Compound	Case	Functional	Remark	Result
H-terminated Si(110) (one H per surface Si atom)	etch step (*Si)SiF3 + HCl(g) → *SiH + SiClF3(g) (HCl breaking the last Si-Si back bond; once the site has reacted with 2 HF), cell area 1.25 nm²	HSE06-D3(BJ)//r2SCAN+rVV10 with a ωB97M-V cluster correction	r2SCAN+rVV10 missed its lab check on barriers; a lower path may exist	reaction barrier measured from the adsorbed initial state 3.02 eV; ΔE‡ measured from the separated reactants 2.83 eV
OH-terminated α-cristobalite SiO2(101) with 4.9 OH nm⁻² as single silanols	reaction O-Sn(NMe2)2(OH)* + H2O → O-Sn(NMe2)(OH)2* + HNMe2 (co-reactant's ligand exchange; following O-H* + Sn(NMe2)4 → O-Sn(NMe2)3* + HNMe2 and then O-Sn(NMe2)3* + H2O → O-Sn(NMe2)2(OH)* + HNMe2; the grafted Sn is bonded to one O of the surface), cell area 1.63 nm²	r2SCAN+rVV10	this method missed its lab check on barriers	ΔE‡ relative to the adsorbed reactants 0.26 eV; E(TS) − E(separated reactants) -0.56 eV; E(TS) − E(adsorbed products) 0.91 eV; overall ΔE‡ including the desorption step (greatest rise from any state to any that follows it) 1.28 eV
fluorinated alpha-Al2O3(0001), 15.3 F/nm²	ligand transfer F* + In(CH3)3 → CH3* + InF(CH3)2, which hands CH3 to a top Al atom (originally bonded to 3 O and 3 F), 1.37 nm² supercell	r2SCAN+rVV10	this method missed its lab check on barriers	reaction barrier with respect to the adsorbed reactant 1.34 eV; energy of the TS referenced to the separated reactants 0.89 eV; reverse reaction barrier with the products still adsorbed 0.60 eV; Ea,overall (largest rise from any state to a later one, incl. desorption) 2.09 eV
β-Si3N4(0001) surface with 6.0 NH2 groups and 6.0 NH groups per nm²	etch step (*N)2(*NH)SiF + HF(g) + H2O(g) → (*N)2SiF2···*NH2 + H2O(g) (HF adding across the Si-N back bond (to *NH), with H2O as the proton's relay; biaxially strained by -4%), cell area 1.38 nm²	HSE06-D3(BJ)//r2SCAN+rVV10 with a ωB97M-V cluster correction	r2SCAN+rVV10 missed its lab check on barriers; other bonds change too	reaction barrier measured from the adsorbed initial state 1.68 eV; ΔE‡ measured from the separated reactants 0.33 eV; reverse activation energy from an intermediate 0.95 eV; effective activation energy Ea,eff (largest rise from any state to any subsequent state, desorption included) 1.74 eV
Ge(111), with one H on each top Ge atom	etch step (*Ge)GeH(OH)2 + H2O(g) → *GeH + GeH(OH)3(g) (H2O breaking the last Ge-Ge back bond), 1.25 nm² cell	HSE06-D3(BJ)//r2SCAN+rVV10	r2SCAN+rVV10 missed its lab check on barriers	reaction barrier measured from the adsorbed initial state 1.68 eV; ΔE‡ measured from the separated reactants 1.26 eV; E(TS) − E(adsorbed products) 1.10 eV
non-crystalline ZnSnO3	reaction Sn-O + NH3 → Sn-NH2 + H-O of one molecule with one Sn-O bond, single site picked for low TS energy, d(Sn–O) = 1.96 Å, attacked Sn coordination 5 O, leaving O coordination 1 Sn + 2 Zn, angles to the bond at that O = 110°, 112°	r2SCAN+rVV10	barely checked against measurements; a learned potential made the glass; other bonds change too; probably about 0.2 eV too low, to judge by coupled cluster on molecules; the search is unsure in glasses with a metal; the attacked bond doesn't fully break; a higher saddle may lie on the way	ΔE‡ relative to the molecule's lowest minimum beside the bond 0.54 eV
monolayer WSe2	etch step ClF3(g) → ClF2 (near the surface, with no covalent bond to it) + F (on 1 Se), where the ClF2 is held as an anion (ClF3 breaking its Cl-F bond), cell area 1.51 nm²	rev-vdW-DF2//r2SCAN+rVV10	not checked against measurements	reaction barrier measured from the adsorbed initial state 0.11 eV; ΔE‡ measured from the separated reactants -0.40 eV; backward activation energy Ea,b 0.32 eV
SiBCN glass (H atomic fraction 8%, model stoichiometry Si28B24N54C8H10)	reaction Si-C + CH3OH → Si-OCH3 + H-C of one molecule with one Si-C bond, at the bond giving the lowest saddle point located	r2SCAN+rVV10	barely checked against measurements; the glass is a bond-switching model; this glass's gap and easiest reactions may be those of defects; probably about 0.2 eV too low, to judge by coupled cluster on molecules; the molecule may have easier ways to react; the attacked bond doesn't fully break	ΔE‡ relative to the molecule's lowest minimum beside the bond 0.71 eV
fluorinated monoclinic HfO2(-111), with 18.3 F per nm²	ligand transfer F* + TiCl4 → Cl* + TiFCl3, which hands Cl to a top Hf atom (originally bonded to 5 F and 3 O; already with 2 Cl in place of as many F; already 2.8 Å from its original site), 1.31 nm² cell	RPBE//r2SCAN+rVV10	r2SCAN+rVV10 missed its lab check on barriers; a higher saddle may lie on the way; a ligand has nearly transferred in the adsorbed state; a lower path may exist; the barrier may be largely the molecule's release from another site; the starting surface has a lower form; the surface is metastable, as it has a lower form	reaction barrier with respect to the adsorbed reactant 1.21 eV
(100)-oriented LiF surface	ligand transfer F* + BF2Cl → Cl* + BF3, which hands Cl to a top Li atom (originally bonded to 5 F), 1.18 nm² supercell	ωB97M-V//r2SCAN+rVV10	r2SCAN+rVV10 missed its lab check on barriers; a lower path may exist; the saddle may be that of another motion	reaction barrier with respect to the adsorbed reactant 1.77 eV; energy of the TS referenced to the separated reactants 0.84 eV; reverse reaction barrier with the products still adsorbed 0.48 eV
bare GaAs(111)B-(2×2)	reaction Ga(C2H5)3(g) → Ga(C2H5)2* + C2H5* (dissociative adsorption) at two atoms of one trimer (bare As and bare As), 1.66 nm² supercell	RPBE//r2SCAN+rVV10	r2SCAN+rVV10 missed its lab check on barriers	activation energy with respect to the adsorbed reactant 1.15 eV; apparent barrier referenced to separated reactants 1.53 eV; energetic span of the reaction path (largest rise from any state to a later one) 1.53 eV
W(110) clean surface	reaction WCl5 → WCl4* + Cl* (dissociative adsorption), 1.13 nm² supercell	r2SCAN+rVV10	this method missed its lab check on barriers; a barrierless path may exist; a lower path may exist	activation energy with respect to the adsorbed reactant 0.31 eV; apparent barrier referenced to separated reactants -5.83 eV; ΔE‡_rev 0.62 eV